Calculated properties

Task: estimate the r²SCAN result for tetragonal FePdPtV (No. 119) (remark: doubtful).
Answer: net moment 0.3 μB/atom

Q: What does r2SCAN+SOC give for Ti3Cu2Zn (P4/mmm)?
A: The net moment is 0.4 μB/atom.

Task: estimate the HSE06+D3(BJ) result for trigonal HfSSe5V2 (No. 156).
Answer: net moment 0.2 μB/atom

Q: What does AM05 give for orthorhombic MgNiO2 (No. 47) (under uniaxial strain of -1.5% in the [001] direction)?
A: The net moment is 0.0 μB/atom.

Q: What does GGA-PBEsol give for hexagonal Cl3Pu (No. 176) (+4.5% biaxial strain parallel to (0001))?
A: The net moment is 1.2 μB/atom.

Q: What does HSE give for monoclinic Co2Fe3 (No. 12) (-2.4% biaxial strain parallel to (001))?
A: The net moment is 2.6 μB/atom.

Task: estimate the GGA-PBEsol result for tetragonal EuIO4P2 (No. 123).
Answer: net moment 0.8 μB/atom

Q: What does v2-sregTM give for L21 Co2GaTa (-1.2% biaxial strain parallel to (001))?
A: The net moment is 0.5 μB/atom.